First-principles data

With MACE-MPA-0+D3(BJ) (machine-learned potential), we obtain for Sb substituting for Te (next to 1 Hg and 3 Zn) in HgZnSTe in P2 (1 in 6) an energy of substitution of 0.96 eV. Calculations on an Y substitutional on La in CoLaO3 in R-3c (1 out of 8) with HSE06 yield an energy of substitution of 0.07 eV. With MS1, we obtain for an Au substitutional on Ni in CoGa6Ni2 in P-3m1 (1 out of 8) (remark: doubtful: it includes the strain energy of another functional's geometry) an energy of substitution of 0.16 eV. With PET-MAD-S 1.6 (machine-learned potential), we obtain for an As substitutional on Se (site 2 of 3) in Mo3S5Se3Ti in Cm (1 out of 6) (remark: doubtful: it includes the strain energy of another functional's geometry) an energy of substitution of 1.06 eV. Calculations on Ir on a lattice site (site 2 of 2) in 4H-Ge (1 out of 32) with HSE06 (remark: doubtful: it includes the strain energy of another functional's geometry) yield an energy of substitution of 0.91 eV. With LDA, we obtain for a Pb substitutional on Ga (site 2 of 4) in AsGa4In2P5 in P3m1 (1 out of 16) (remark: doubtful: it includes the strain energy of another functional's geometry) an energy of substitution of 1.80 eV. With optPBE-vdW, we obtain for an Al substitutional on Mn in Mg2MnO3 in Immm (1 out of 6) (remark: doubtful: it includes the strain energy of another functional's geometry) an energy of substitution of -1.13 eV. With r2SCAN+SOC, we obtain for a Li substitutional on Zn in Cu2ZnZr2 in P4/mbm (1 out of 6) (remark: doubtful: it includes the strain energy of another functional's geometry) an energy of substitution of 1.06 eV. With HSE06, we obtain for a Sc substitutional on Ca in cotunnite-type CaF2 (1 out of 8) (remark: doubtful: it includes the strain energy of another functional's geometry) an energy of substitution of 1.99 eV. Calculations on a Br substitutional on B in CuAl2-type BCr2 (1 out of 8) with r2SCAN+SOC yield an energy of substitution of 6.35 eV. Calculations on a Ba substitutional on Rb in Ca2KRbSb2 in P4mm (1 out of 4) with SevenNet-l3i5 (machine-learned potential) yield an energy of substitution of -0.69 eV. With PBEsol, we obtain for a Hg substitutional on In in Au5In in P4/mmm (1 out of 4) an energy of substitution of 0.57 eV. Calculations on Sb substituting for Te in GaAlTeS in P3m1 (1 in 9) with r2SCAN+rVV10 yield an energy of substitution of 1.36 eV. Calculations on Sn substituting for Al (site 1 of 4) in InAl4P2As3 in Imm2 (1 in 12) with AM05 (remark: doubtful: it includes the strain energy of another functional's geometry) yield an energy of substitution of 1.68 eV. Calculations on an Al substitutional on Ga (site 1 of 3) in Ca4Ga3Mg in P4/mmm (1 out of 12) with LDA (remark: doubtful: it includes the strain energy of another functional's geometry) yield an energy of substitution of 0.54 eV. Calculations on Mg substituting for Al in ZnAl2Se4 in I-42m (1 in 10) with GAM yield an energy of substitution of 0.07 eV.